First-principles data

## Sc2VO5 (space group P1)
r2SCAN+U results
free energy of adsorption ΔG_ads of OH: 0.13 eV
O₂ evolution overvoltage: 1.48 V
reaction Gibbs energy ΔG of the OH-to-O step: 0.61 eV
absolute deviation of ΔG_O − ΔG_OH from 1.6 eV: 0.99 eV

## Ni10Co5O16 (space group R-3m)
r2SCAN+U results
free energy of adsorption ΔG_ads of OH: 1.38 eV
O₂ evolution overvoltage: 0.57 V
reaction Gibbs energy ΔG of the OH-to-O step: 1.80 eV

## Fe2RhO3(BO3) (space group Pm)
r2SCAN+U results
free energy of adsorption ΔG_ads of OH: 0.31 eV

## TiVO4 (space group C2/m)
r2SCAN+U results
free energy of adsorption ΔG_ads of OH: 0.57 eV
O₂ evolution overvoltage: 0.97 V
reaction Gibbs energy ΔG of the OH-to-O step: 1.21 eV
absolute deviation of ΔG_O − ΔG_OH from 1.6 eV: 0.39 eV

## Zn2Fe3RhO8 (space group P4332)
r2SCAN+U results
free energy of adsorption ΔG_ads of OH: 0.61 eV
O₂ evolution overvoltage: 0.59 V
reaction Gibbs energy ΔG of the OH-to-O step: 1.03 eV

## monoclinic manganese pyroarsenate (Mn₂As₂O₇) (space group No. 15)
r2SCAN results
free energy of adsorption ΔG_ads of OH: 0.83 eV
O₂ evolution overvoltage: 0.77 V
reaction Gibbs energy ΔG of the OH-to-O step: 2.00 eV
absolute deviation of ΔG_O − ΔG_OH from 1.6 eV: 0.40 eV

## MnVO4 (space group Cmcm)
r2SCAN+U results
free energy of adsorption ΔG_ads of OH: 1.42 eV
absolute deviation of ΔG_O − ΔG_OH from 1.6 eV: 0.64 eV

## triclinic CuSO₄·H₂O (space group No. 2)
r2SCAN results
free energy of adsorption ΔG_ads of OH: 2.19 eV
reaction Gibbs energy ΔG of the OH-to-O step: 2.49 eV
absolute deviation of ΔG_O − ΔG_OH from 1.6 eV: 0.89 eV

## monoclinic FeCrO₅P (space group No. 15)
r2SCAN+U results
free energy of adsorption ΔG_ads of OH: -0.21 eV
O₂ evolution overvoltage: 0.91 V
reaction Gibbs energy ΔG of the OH-to-O step: 0.88 eV
absolute deviation of ΔG_O − ΔG_OH from 1.6 eV: 0.72 eV